DFT results

| crystal | system | theory | result |
|---|---|---|---|
| gas-phase reaction Ru(thd)2(CO)2 → Ru(thd)2(CO) + CO | thd: 2,2,6,6-tetramethyl-3,5-heptanedionato | PBE0-D3(BJ) | Ru-L bond length in the reactant (L = leaving ligand, bound through C) 1.862 Å; cumulative Wiberg-Mayer bond order of the leaving ligand to the remaining fragment 1.06; relaxed stretching force constant of the bond being broken 316 N/m; Bader fragment charge of the leaving ligand before dissociation -0.12 e; ΔE_elec for dissociation into unrelaxed fragments 228 kJ/mol |
| gas-phase reaction Ru(iPr-amd)2(CO)2 → Ru(iPr-amd)2(CO) + CO | iPr-amd: N,N'-diisopropylacetamidinato | PBE0-D3(BJ) | Ru-L bond length in the reactant (L = leaving ligand, bound through C) 1.853 Å; cumulative Wiberg-Mayer bond order of the leaving ligand to the remaining fragment 1.09; relaxed stretching force constant of the bond being broken 330 N/m; Bader fragment charge of the leaving ligand before dissociation -0.19 e; ΔE_elec for dissociation into unrelaxed fragments 251 kJ/mol |
| the gas-phase reaction Ru(dmp)2 → Ru(dmp) + dmp | dmp: 3-dimethylaminopropyl | PBE0-D3(BJ) | Ru-L bond length in the reactant (L = leaving ligand, bound through C) 1.993 Å; Ru-L bond length in the reactant (L = leaving ligand, bound through N) 2.173 Å; cumulative Wiberg-Mayer bond order of the leaving ligand to the remaining fragment 1.28; Bader fragment charge of the leaving ligand before dissociation -0.26 e; ΔE_elec for dissociation into unrelaxed fragments 443 kJ/mol |
| gas-phase reaction Ru(C2Me2)(CO)4 → Ru(CO)4 + butyne | C2Me2: 2-butyne, butyne: 2-butyne | PBE0-D3(BJ) | Ru-L bond length in the reactant (L = leaving ligand, bound through C) 2.195 Å; cumulative Wiberg-Mayer bond order of the leaving ligand to the remaining fragment 0.78; Bader fragment charge of the leaving ligand before dissociation -0.16 e; ΔE_elec for dissociation into unrelaxed fragments 252 kJ/mol |